Simulation summary

We ran DFT-LDA on SnWS2Se2 (space group P-3m1) and found that its density of states within about 0.2 eV of the Fermi level is 0.274 states/eV per atom. We ran DFT-LDA on D022 TiAl3 (space group I4/mmm) and found that its density of states within about 0.2 eV of the Fermi level is 0.432 states/eV per atom, its mean Fermi velocity is 4.653 10⁵ m/s, its shear modulus (Hill average) is 97.69 GPa, its Young's modulus (Hill average) is 228.8 GPa, its elastic constant C11 is 213.6 GPa and its elastic constant C12 is 91.64 GPa. When it is measured, the shear modulus is 93 GPa (tI8, polycrystal, average of single-crystal constants), the Young's modulus is 215 GPa, the C11 is 217.7 GPa (tetragonal, single crystal) and the C12 is 57.7 GPa (tetragonal, single crystal). We ran MN15-L on ScNiGa (space group P-62m) (remark: doubtful) and found that its density of states within about 0.2 eV of the Fermi level is 0.669 states/eV per atom. We ran N12 on PtNi3Ge2 (space group P-6m2) and found that its density of states within about 0.2 eV of the Fermi level is 0.584 states/eV per atom. We ran HSE06 hybrid DFT on ScTe (space group P63/mmc) (ε_biax = +0.75% in the (10-10) plane) and found that its density of states within about 0.2 eV of the Fermi level is 0.434 states/eV per atom, its energy relative to the unstrained cell is 0.941 meV/atom and its mean in-plane stress, positive in tension is 0.791 GPa. We ran HSE06 hybrid DFT on α-TiAu (uniaxial [001] strain of +0.8%) and found that its density of states within about 0.2 eV of the Fermi level is 0.383 states/eV per atom and its mean Fermi velocity is 5.891 10⁵ m/s. When Pd7Sn3 (space group C2/m) (ε_biax = +1% in the (001) plane) is calculated with r2SCAN+SOC, the density of states within about 0.2 eV of the Fermi level is 0.400 states/eV per atom. We ran r2SCAN+rVV10 on V3Co (space group Pm-3n) (uniaxial [001] strain of -1%) and found that its density of states within about 0.2 eV of the Fermi level is 0.637 states/eV per atom, its energy relative to the unstrained cell is 1.572 meV/atom and its uniaxial stress, positive in tension is -4.094 GPa. We ran OFR2 on In4BiTe3 (space group I4/mmm) and found that its density of states within about 0.2 eV of the Fermi level is 0.379 states/eV per atom. When NbWMo (space group C2/m) is calculated with OFR2 (remark: doubtful: the average over energy may be far from the value at the Fermi level itself, and can even change the other way), the density of states within about 0.2 eV of the Fermi level is 0.493 states/eV per atom. We ran BEEF-vdW on Ir3AlB (space group R-3m) (on the lattice of Ir3InB) and found that its density of states within about 0.2 eV of the Fermi level is 0.607 states/eV per atom. When Ag3In4Sn (space group P4mm) (in the Ni3In4Sn lattice) is calculated with WC (remark: doubtful), the density of states within about 0.2 eV of the Fermi level is 0.326 states/eV per atom. When CrCo2Ge (space group P4/mmm) (external pressure of 4 GPa) is calculated with r2SCAN meta-GGA, the density of states within about 0.2 eV of the Fermi level is 0.390 states/eV per atom, the mean Fermi velocity is 3.109 10⁵ m/s, the spin polarisation near the Fermi level is 91.75 % and the largest spin moment on one atom is 2.150 μB. When NbPt2 (space group Fd-3m) is calculated with r2SCAN meta-GGA, the density of states within about 0.2 eV of the Fermi level is 1.147 states/eV per atom, the shear modulus (Hill average) is 121.2 GPa, the Young's modulus (Hill average) is 314.9 GPa, the elastic constant C12 is 203.7 GPa, the elastic constant C44 is 153.7 GPa and the transverse speed of sound in a polycrystal is 2.737 km/s. When NiAgAl4 (space group P3m1) is calculated with DFT-LDA (remark: doubtful), the density of states within about 0.2 eV of the Fermi level is 0.331 states/eV per atom. We ran r2SCAN meta-GGA on Cu4ZnAl (space group C2/m) (remark: doubtful: it relaxed to a cell whose proportions differ from the given one's by over 8%) and found that its density of states within about 0.2 eV of the Fermi level is 0.251 states/eV per atom, its shear modulus (Hill average) is 42.34 GPa, its Young's modulus (Hill average) is 115.7 GPa, its Poisson's ratio (Hill average) is 0.367, its longitudinal speed of sound in a polycrystal is 5.061 km/s and its transverse speed of sound in a polycrystal is 2.322 km/s.